First-principles data

r²SCAN+rVV10 with PBEsol's Born charges and ε∞ predicts that TiO2 anatase (single-domain C2/c film, (112) orientation, biaxial strain of -0.5%, a ≤ b along the ideal anatase axes, fixed cell at 0 K) (remark: this method missed its lab check) has a permittivity between fields of ±1 MV/cm (normal to the film) of 51.2, a polarization induced by 1 MV/cm (normal to the film) of 4.44 μC/cm² and an energy density stored at 1 MV/cm (normal to the film) of 2.22 J/cm³.
LDA predicts that rutile-phase TiO2 doped substitutionally with 2 Sc in place of Ti and interstitially with 2 Li per 8 formula units (lowest in energy of the configurations sampled, zero-stress C2 structure, undistorted rutile axes a ≤ b, monodomain at 0 K with strain held fixed) (remark: the same calculation in r2SCAN+rVV10 missed its lab check; the cell is polar, so this may be a frozen ferroelectric's response; undoped rutile TiO2 comes out much too soft) has a permittivity between fields of ±1 MV/cm (along c) of 81.5, a polarization induced by 1 MV/cm (along c, in the stiffer sense) of 6.44 μC/cm², an energy density stored at 1 MV/cm (along c, in the stiffer sense) of 3.11 J/cm³, a polarization induced by 1 MV/cm (along c, in the softer sense) of 7.82 μC/cm² and an energy density stored at 1 MV/cm (along c, in the softer sense) of 4.04 J/cm³.
PBEsol gives anatase-type TiO2 with Hf occupying 5 of the Ti sites in 8 formula units (space group P2, single quasi-random configuration, referred to ideal anatase axes with a ≤ b, one domain at 0 K, cell clamped at its stress-free size and shape) (remark: the same calculation in r2SCAN+rVV10 missed its lab check) a permittivity between fields of ±1 MV/cm (along b) of 24.1, a polarization induced by 1 MV/cm (along b, in the stiffer sense) of 2.04 μC/cm², an energy density stored at 1 MV/cm (along b, in the stiffer sense) of 1.02 J/cm³, a polarization induced by 1 MV/cm (along b, in the softer sense) of 2.05 μC/cm² and an energy density stored at 1 MV/cm (along b, in the softer sense) of 1.02 J/cm³.
r²SCAN+rVV10 with PBEsol's Born charges and ε∞ gives the perovskite modification of SrTiO3 (monodomain I4cm phase under -3% (001) epitaxial strain, pseudocubic axes chosen so that a ≤ b, 0 K, lattice vectors fixed) (remark: this method missed its lab check; the cell is polar, so this may be a frozen ferroelectric's response; omits the quantum motion that keeps real SrTiO3 non-polar) a permittivity between fields of ±1 MV/cm (normal to the film) of 37.4, a polarization induced by 1 MV/cm (normal to the film, in the stiffer sense) of 2.98 μC/cm² and an energy density stored at 1 MV/cm (normal to the film, in the stiffer sense) of 1.46 J/cm³.
r²SCAN+rVV10 with PBEsol's Born charges and ε∞ predicts that Ruddlesden-Popper Ba4Hf3O10 (stress-free, space group I4/mmm, the ideal Ruddlesden-Popper cell's axes a ≤ b, single domain at 0 K and fixed strain) (remark: not checked against measurements) has a permittivity between fields of ±1 MV/cm (along b) of 32.2, a polarization induced by 1 MV/cm (along b) of 2.76 μC/cm² and an energy density stored at 1 MV/cm (along b) of 1.37 J/cm³.
PBEsol predicts that In-doped rutile TiO2 with 4 In replacing Ti and 2 O vacancies per 8 formula units (lowest arrangement found, stress-free, space group Imma, the ideal rutile cell's axes a ≤ b, single domain at 0 K and fixed strain) (remark: the same calculation in r2SCAN+rVV10 missed its lab check; the rutile cell is probably only metastable; undoped rutile TiO2 comes out much too soft) has a permittivity between fields of ±1 MV/cm (along c) of 27.0, a polarization induced by 1 MV/cm (along c) of 2.30 μC/cm² and an energy density stored at 1 MV/cm (along c) of 1.15 J/cm³.
LDA predicts that the perovskite modification of LaAlO3 (monodomain P-1 phase under 0% (001) epitaxial strain, pseudocubic axes chosen so that a ≤ b, 0 K, lattice vectors fixed) (remark: not checked against measurements; its symmetry isn't settled) has a permittivity between fields of ±1 MV/cm (normal to the film) of 25.6, a polarization induced by 1 MV/cm (normal to the film) of 2.18 μC/cm² and an energy density stored at 1 MV/cm (normal to the film) of 1.09 J/cm³.
LDA predicts that perovskite SrTiO3 with 1 Ba for Sr in 4 formula units ((001) film clamped to the lattice of SrRuO3, space group Pm, pseudocubic axes a ≤ b, single domain at 0 K and fixed strain) (remark: the same calculation in r2SCAN+rVV10 missed its lab check; for one orientation of the dopants; seems to include a switch that may be irreversible; the cell is polar, so this may be a frozen ferroelectric's response; its symmetry isn't settled; omits the quantum motion that keeps real SrTiO3 non-polar) has a permittivity between fields of ±1 MV/cm (normal to the film) of 269, a polarization induced by 1 MV/cm (normal to the film, in the stiffer sense) of 8.33 μC/cm² and an energy density stored at 1 MV/cm (normal to the film, in the stiffer sense) of 3.60 J/cm³.
LDA gives the perovskite modification of BaCeO3 (single-domain Pnma phase at 0 K, lattice fixed at its stress-free parameters, a ≤ b ≤ c in pseudocubic notation) (remark: not checked against measurements) a permittivity between fields of ±1 MV/cm (along a) of 26.2, a polarization induced by 1 MV/cm (along a) of 2.23 μC/cm² and an energy density stored at 1 MV/cm (along a) of 1.12 J/cm³.
PBEsol predicts that the perovskite modification of CaTiO3 ((001) film biaxially strained by +1%, space group P1, axes apc ≤ bpc, single-domain state at 0 K, mechanically clamped) (remark: the same calculation in r2SCAN+rVV10 missed its lab check; functionals disagree on how polar it is; the cell is polar, so this may be a frozen ferroelectric's response; r2SCAN+rVV10 overestimates undoped CaTiO3's permittivity) has a permittivity between fields of ±1 MV/cm (normal to the film) of 140, a polarization induced by 1 MV/cm (normal to the film, in the stiffer sense) of 11.64 μC/cm² and an energy density stored at 1 MV/cm (normal to the film, in the stiffer sense) of 5.23 J/cm³.
LDA predicts that SrTiO3 (perovskite, 8 f.u.) with 1 Zn-for-Ti and 2 Ta-for-Ti substitutions (stress-free P1 cell, most stable ordering found, pseudocubic frame with a ≤ b ≤ c, single-domain state at 0 K, strain held fixed) (remark: the same calculation in r2SCAN+rVV10 missed its lab check; the cell is polar, so this may be a frozen ferroelectric's response; its symmetry isn't settled; omits the quantum motion that keeps real SrTiO3 non-polar) has a permittivity between fields of ±1 MV/cm (along a) of 113, a polarization induced by 1 MV/cm (along a, in the stiffer sense) of 9.58 μC/cm², an energy density stored at 1 MV/cm (along a, in the stiffer sense) of 4.31 J/cm³, a polarization induced by 1 MV/cm (along a, in the softer sense) of 10.27 μC/cm² and an energy density stored at 1 MV/cm (along a, in the softer sense) of 4.59 J/cm³.
r²SCAN+rVV10 with PBEsol's Born charges and ε∞ gives B/Ta co-substituted anatase TiO2 with 1 B and 1 Ta on the Ti sublattice per 8 f.u. (lowest-energy configuration found, relaxed to zero stress, space group P1, parent anatase axes with a ≤ b, single domain at 0 K and constant strain) (remark: this method missed its lab check; the cell is polar, so this may be a frozen ferroelectric's response) a permittivity between fields of ±1 MV/cm (along b) of 43.4, a polarization induced by 1 MV/cm (along b, in the stiffer sense) of 3.70 μC/cm², an energy density stored at 1 MV/cm (along b, in the stiffer sense) of 1.84 J/cm³, a polarization induced by 1 MV/cm (along b, in the softer sense) of 3.81 μC/cm² and an energy density stored at 1 MV/cm (along b, in the softer sense) of 1.91 J/cm³.
r²SCAN+rVV10 with PBEsol's Born charges and ε∞ predicts that a rutile cell of 8 TiO2 formula units with substitution of 1 Al for Ti and 1 F for O (lowest-energy config. found, (101) film strained to match SnO2, s.g. P1, ideal rutile axes, monodomain, 0 K, const. strain) (remark: this method missed its lab check; for one orientation of the dopants; the cell is polar, so this may be a frozen ferroelectric's response; undoped rutile TiO2 comes out much too soft) has a permittivity between fields of ±1 MV/cm (normal to the film) of 94.2, a polarization induced by 1 MV/cm (normal to the film, in the stiffer sense) of 7.84 μC/cm² and an energy density stored at 1 MV/cm (normal to the film, in the stiffer sense) of 3.89 J/cm³.
PBEsol predicts that perovskite SrTiO3 with 3 Ba for Sr in 4 formula units (lowest arrangement found, (001) film clamped to the lattice of SrRuO3, space group P4mm, pseudocubic axes a ≤ b, single domain at 0 K and fixed strain) (remark: the same calculation in r2SCAN+rVV10 missed its lab check; for one orientation of the dopants; the cell is polar, so this may be a frozen ferroelectric's response; omits the quantum motion that keeps real SrTiO3 non-polar) has a permittivity between fields of ±1 MV/cm (normal to the film) of 29.3, a polarization induced by 1 MV/cm (normal to the film, in the stiffer sense) of 2.41 μC/cm² and an energy density stored at 1 MV/cm (normal to the film, in the stiffer sense) of 1.17 J/cm³.
r²SCAN+rVV10 with PBEsol's Born charges and ε∞ gives a perovskite cell of 8 CaTiO3 units with co-substitution of 6 Ca by La and 6 Ti by Al (one quasi-random cell, stress-free, space group Amm2, pseudocubic axes a ≤ b ≤ c, single domain at 0 K and fixed strain) (remark: not checked against measurements; r2SCAN+rVV10 overestimates undoped CaTiO3's permittivity) a permittivity between fields of ±1 MV/cm (along a) of 37.0, a polarization induced by 1 MV/cm (along a) of 3.19 μC/cm² and an energy density stored at 1 MV/cm (along a) of 1.60 J/cm³.
LDA predicts that (Be, Ta) co-doped rutile TiO2 with 1 Be and 2 Ta on Ti sites in 8 formula units (most stable configuration found, fully relaxed cell, monoclinic Cm, parent rutile axes with a ≤ b, monodomain, constant strain, T = 0 K) (remark: the same calculation in r2SCAN+rVV10 missed its lab check; the rutile cell is partly reconstructed; the cell is polar, so this may be a frozen ferroelectric's response; undoped rutile TiO2 comes out much too soft) has a permittivity between fields of ±1 MV/cm (along b) of 112, a polarization induced by 1 MV/cm (along b, in the stiffer sense) of 7.33 μC/cm², an energy density stored at 1 MV/cm (along b, in the stiffer sense) of 3.49 J/cm³, a polarization induced by 1 MV/cm (along b, in the softer sense) of 12.29 μC/cm² and an energy density stored at 1 MV/cm (along b, in the softer sense) of 7.07 J/cm³.
LDA predicts that rutile TiO2 with 2 Al for Ti and 1 O vacancy in 16 formula units (lowest arrangement found, (100) film at -2% biaxial strain, space group Cm, the ideal rutile cell's axes, single domain at 0 K and fixed strain) (remark: the same calculation in r2SCAN+rVV10 missed its lab check; the rutile cell can't hold a distortion that may lower it; undoped rutile TiO2 comes out much too soft) has a permittivity between fields of ±1 MV/cm (normal to the film) of 70.1, a polarization induced by 1 MV/cm (normal to the film, in the stiffer sense) of 6.09 μC/cm² and an energy density stored at 1 MV/cm (normal to the film, in the stiffer sense) of 2.99 J/cm³.
PBEsol predicts that the rutile polymorph of TiO2 ((100) film strained 25% of the way to the lattice of IrO2, space group P42nm, the ideal rutile cell's axes, single domain at 0 K and fixed strain) (remark: the same calculation in r2SCAN+rVV10 missed its lab check; functionals disagree on whether it's polar; the cell is polar, so this may be a frozen ferroelectric's response; undoped rutile TiO2 comes out much too soft) has a permittivity between fields of ±1 MV/cm (normal to the film) of 336, a polarization induced by 1 MV/cm (normal to the film) of 29.68 μC/cm² and an energy density stored at 1 MV/cm (normal to the film) of 14.90 J/cm³.
PBEsol gives layered perovskite Sr3Ti2O7 (Ruddlesden-Popper type) with Ba occupying 4 of the Sr sites in every 2 formula units (lowest arrangement found, stress-free, space group Fmm2, the ideal Ruddlesden-Popper cell's axes a ≤ b, single domain at 0 K and fixed strain) (remark: the same calculation in r2SCAN+rVV10 missed its lab check; functionals disagree on whether it's polar; seems to include a switch that may be irreversible; the cell is polar, so this may be a frozen ferroelectric's response) a permittivity between fields of ±1 MV/cm (along b) of 209, a polarization induced by 1 MV/cm (along b, in the stiffer sense) of 7.84 μC/cm², an energy density stored at 1 MV/cm (along b, in the stiffer sense) of 3.29 J/cm³, a polarization induced by 1 MV/cm (along b, in the softer sense) of 28.92 μC/cm² and an energy density stored at 1 MV/cm (along b, in the softer sense) of 3.28 J/cm³.
r²SCAN+rVV10 with PBEsol's Born charges and ε∞ gives rutile-structured TiO2 with 1 calcium substituted for titanium and 1 missing oxygen atom per 8 formula units (most stable configuration found, fully relaxed cell, monoclinic Cm, parent rutile axes with a ≤ b, monodomain, constant strain, T = 0 K) (remark: this method missed its lab check; undoped rutile TiO2 comes out much too soft) a permittivity between fields of ±1 MV/cm (along c) of 33.0, a polarization induced by 1 MV/cm (along c, in the stiffer sense) of 2.82 μC/cm², an energy density stored at 1 MV/cm (along c, in the stiffer sense) of 1.40 J/cm³, a polarization induced by 1 MV/cm (along c, in the softer sense) of 2.84 μC/cm² and an energy density stored at 1 MV/cm (along c, in the softer sense) of 1.41 J/cm³.
LDA gives a (110)-oriented TiO2/HfO2 superlattice in the rutile structure (1 and 3 cation planes in turn, stress-free, space group Pm, the ideal rutile cell's axes a ≤ b, single domain at 0 K and fixed strain) (remark: the same calculation in r2SCAN+rVV10 missed its lab check; the cell is polar, so this may be a frozen ferroelectric's response; undoped rutile TiO2 comes out much too soft) a permittivity between fields of ±1 MV/cm (normal to the layers) of 31.3, a polarization induced by 1 MV/cm (normal to the layers) of 2.69 μC/cm² and an energy density stored at 1 MV/cm (normal to the layers) of 1.34 J/cm³.
PBEsol predicts that rutile TiO2 with 1 Al for Ti and 1 Ta for Ti in 8 formula units (lowest arrangement found, (110) film clamped to the lattice of RuO2, space group Cm, the ideal rutile cell's axes a ≤ b, single domain at 0 K and fixed strain) (remark: the same calculation in r2SCAN+rVV10 missed its lab check; for one orientation of the dopants; the field probably drives it into or near another form; the cell is polar, so this may be a frozen ferroelectric's response; undoped rutile TiO2 comes out much too soft) has a permittivity between fields of ±1 MV/cm (normal to the film) of 191, a polarization induced by 1 MV/cm (normal to the film, in the stiffer sense) of 7.40 μC/cm² and an energy density stored at 1 MV/cm (normal to the film, in the stiffer sense) of 3.68 J/cm³.
r²SCAN+rVV10 with PBEsol's Born charges and ε∞ gives perovskite BaTiO3 with 2 Ga substituting for Ti and 1 O vacancy per 8 formula units (lowest arrangement found, stress-free, space group P4mm, pseudocubic axes a ≤ b ≤ c, single domain at 0 K and fixed strain) (remark: this method missed its lab check; the cell is polar, so this may be a frozen ferroelectric's response) a permittivity between fields of ±1 MV/cm (along b) of 116, a polarization induced by 1 MV/cm (along b) of 10.23 μC/cm² and an energy density stored at 1 MV/cm (along b) of 3.29 J/cm³.
PBEsol gives the Ruddlesden–Popper (RP) compound Ca2ZrO4 (stress-free, space group Pbca, the ideal Ruddlesden-Popper cell's axes a ≤ b, single domain at 0 K and fixed strain) (remark: not checked against measurements) a permittivity between fields of ±1 MV/cm (along b) of 24.5, a polarization induced by 1 MV/cm (along b) of 2.08 μC/cm² and an energy density stored at 1 MV/cm (along b) of 1.03 J/cm³.